First-principles data

* amorphous indium gallium oxide with an atomic In:Ga ratio of 1:5, Ga atom (bonded to 5 O; 3.67 Å from the defect) at an O vacancy (charge 0; the missing O was bonded to 3 Ga; nearest metals Ga at 1.5 Å, Ga at 2.0 Å, Ga at 2.1 Å, In at 3.5 Å and Ga at 3.7 Å): LAK on r2SCAN geometries (remark: such values missed their lab check; a learned potential made the glass) ⁷¹Ga quadrupole coupling constant (C_Q) 15.7 MHz
* fluorinated (001) surface of monoclinic HfO₂, 7.6 bridging F per nm², with 0.9 O per nm² subsequently replaced by 2 F each, recoil ejection of HfF from the surface, E_kick = 27.05 eV away from the surface along its normal, on HfF as a whole incl. bridging ligands, single run, 5 Hf-O, 1 Hf-F and 1 F-Hf anchoring bonds, Hf 2.23 Å below the topmost atom, 1.06 nm² cell, 0 K, fragment tracked as kicked atoms with attached ligands, dissociated ones removed: r2SCAN molecular dynamics backward pull on the departing fragment at 87.99 fs 4.26 eV/Å, backward pull on the departing fragment at 104.06 fs 4.88 eV/Å, backward pull on the departing fragment at 124.35 fs 1.72 eV/Å, backward pull on the departing fragment at 146.35 fs -0.53 eV/Å, backward pull on the departing fragment at 167.07 fs 3.15 eV/Å, backward pull on the departing fragment at 191.78 fs 0.16 eV/Å
* gas-phase dissociation Nb(O)Et3⁻ → NbEt3 + O⁻: ωB97M-V//ωB97X-D3(BJ) (remark: not checked against measurements) ΔE of dissociation at 0 K 6.98 eV
* zinc-blende gallium arsenide, complex formed by a Ga antisite on the As site and As-site S (Ga(As)–S(As)), charge state -1, Cs symmetry: PBEsol at r2SCAN's lattice mean S–Ga distance over 3 neighbors of the defect S atom in a 64-site cell with one k-point 2.453 Å
* niobium trialuminide [No. 139], Pd diffusion by exchange with a vacancy, substituting for Al, as a complex with a vacant Al site: optB86b-vdW on r2SCAN geometries (remark: not checked against measurements) solute–vacancy binding energy (positive = attractive) -0.23 eV
* wet-etch step in which aqueous H₃O⁺ cleaves the Si-Si bond of the Si cluster model Si(SiH₃)₂F-SiH₃ by acid hydrolysis, microsolvated by 3 additional waters, etchant at 1 mol L⁻¹, second alternative to the lowest-energy path found, associative mechanism: ωB97M-V/SMD//B3LYP-D4 (remark: this method missed its lab check; probably too high, as the hydronium must stay beside the bond) Gibbs free energy barrier at 25 °C (largest rise from the reactants or any preceding minimum) 169.2 kJ/mol
* AlN(0001) surface with three F atoms per four surface Al atoms, C atom (bonded to 3 H and C) of intact adsorbed acetic acid, adsorbed at a surface density of 1.00 × 10¹⁴ per cm²: r2SCAN ΔSCF on r2SCAN+rVV10 geometries (remark: its lab check passed, but had no case like this; the slab has an unscreened polarization field; the slab's own field lowers the top's lines by roughly 0.55 eV against the substrate's; a bond of the surface opens) C 1s binding energy (referenced to the vacuum level of the adsorbate-free surface, calibrated to one measured line) 292.14 eV
* ordered Hf₀.₅Zr₀.₅O₂ [No. 2], Zr-site Pd (Pd(Zr)), chemically ordered alloy: G0W0@r2SCAN + r2SCAN relaxation energies (remark: less sure for a partly filled d or f shell; a charge may not be stable; the host's gap may be too narrow; not converged with the cell's size; not checked against measurements) acceptor ionization energy (-/0) 2.44 eV, trap level Et − Ev (2-/-) 2.53 eV
* one additional C atom incorporated in an amorphous TaN matrix, single cell, most stable site, Ta neighbors at 2.09, 2.16, 2.20, 2.22, 2.31, 2.40 Å, ZPE not included: PBEsol on rescaled r2SCAN geometries (remark: not checked against measurements; a most stable site has a host atom moved to another place, and a lower one may have been missed; a learned potential made the glass) solution energy per atom at the lowest-energy site, referenced to diamond -0.94 eV
* the product complex of the gas-phase protolysis MoHCl3 + H2 → MoH2Cl2 + HCl, triplet: ωB97X-D3(BJ) H–Cl distance (bond formed in the reaction) 1.29 Å, hydrogen-chlorine bond order from Mayer analysis for the bond that the reaction forms 0.93
* hafnium disulfide [No. 164], 1T phase, [2-1-10] uniaxial tensile loading, remaining stresses relaxed to zero: r2SCAN+rVV10 volumetric strain at a tensile strain of 1% 0.6 %, volumetric strain at a tensile strain of 2.5% 1.5 %, volumetric strain at a tensile strain of 5% 2.9 %, volumetric strain at a tensile strain of 7.5% 4.2 %, volumetric strain at a tensile strain of 10% 5.3 %, volumetric strain at a tensile strain of 12.5% 6.1 %
* amorphous In-Zn oxide (In:Zn = 2:1), O atom (neighbours Zn at 2.18 Å (which has 4 O), In at 2.21 Å (6 O), In at 2.23 Å (5 O), In at 2.28 Å (6 O)), defect-free, quenched sample 5, 1 eV broadening, energy scale calibrated to ZnO's measured peak: r2SCAN with half a core hole (remark: not checked against measurements; a learned potential made the glass) O K-edge absorption cross section at the 1st of 2 peaks 1.16 Mb, σ_peak (O K-edge, 2nd of 2 peaks) 0.74 Mb